Within r2SCAN+rVV10, Sb_4 cluster on TiN(111) with NH at 100% of the next-layer N sites (most favorable stacked or standing-up configuration) (remark: an idealized termination) is found to have a shortest Sb-Sb distance within the cluster of 2.82 Å, a shortest distance to a surface H atom of 2.97 Å, a net Bader charge on the cluster of 0.04 e, a net Hirshfeld spin moment on the cluster of 0.0 μB and an adhesion energy against the free cluster frozen in this shape (positive if bound) of 0.66 eV.